DFT results

According to r2SCAN+rVV10, the orthorhombic AlGaN2(100) [wurtzite (11-20)]/rhombohedral CdCN2(01-12) interface has a work of separation of 1.32 J m-2, a shortest distance across the interface of 1.88 Å and an interfacial dipole of 0.72 eV. According to r2SCAN+rVV10 with HSE06 band edges, the Sn(100)–Zr-terminated SrZrO3(101) (orthorhombic perovskite structure) interface has a barrier height Φ_Bn of 1.66 eV. According to r2SCAN+rVV10, the cubic TiW(100) [bcc (100)]/cubic HfN(100) interface has a work of separation of 5.04 J m-2, a shortest distance across the interface of 2.14 Å and a contact potential difference Φ(film) − Φ(substrate) of 1.63 eV. According to r2SCAN+rVV10 with HSE06 band edges, a trigonal GeO2(10-10)/HfO2(011) (Pbca) stack has a valence band offset (film relative to the substrate) of -0.64 eV and a conduction band offset (film relative to the substrate) of -1.22 eV. According to r2SCAN with hybrid band edges, amorphous ScYO3 on 4H-SiC (remark: a learned potential made the glass; this method failed a lab check: barrier for electrons) has a conduction band offset (insulator relative to the semiconductor) of 0.345 eV. According to r2SCAN+rVV10 with HSE06 band edges, a rhombohedral GeSb2Te4(0001)/tetragonal Ag2ZnSnS4(110) stack has a valence band offset (film relative to the substrate) of 1.02 eV. According to DFT-r2SCAN, largely disordered Cu3Tl on amorphous ZrO2 with 2 O/nm² between them (remark: a learned potential made the glass) has a metal work function after separation from the dielectric of 4.466 eV and an unrelaxed W_ad of 1.577 J m-2. According to r2SCAN+rVV10 with HSE06 band edges, a cubic K2Te(110)/cubic MgAl2O4(110) stack has a valence band offset (film relative to the substrate) of 1.98 eV and a conduction band offset (film relative to the substrate) of -2.51 eV. According to DFT-r2SCAN, Sn_Ga or Sn_In at the In0.25Ga0.75As/GaAs(001) interface (0.78×10¹⁴ per cm²) has a segregation energy from bulk GaAs of -0.07 eV and a segregation energy from bulk In0.25Ga0.75As of 0.06 eV. At the r2SCAN with hybrid band edges level, Ta0.6Al0.4O1.8N0.2 on a 4H-SiC substrate (remark: a learned potential made the glass) shows a valence band offset (semiconductor relative to the insulator) of 1.931 eV. At the r2SCAN+rVV10 with HSE06 band edges level, tetragonal Hf2Si(101)/trigonal SrMg2Sb2(0001) (remark: this method failed a lab check: a barrier's change between two metals on one substrate) shows a barrier height Φ_Bn of 0.50 eV and a barrier height Φ_Bp of 0.79 eV. At the r2SCAN+rVV10 level, the cubic TbHg(110)/trigonal Te(10-10) interface shows a shortest distance across the interface of 2.81 Å and an interfacial dipole of -0.76 eV.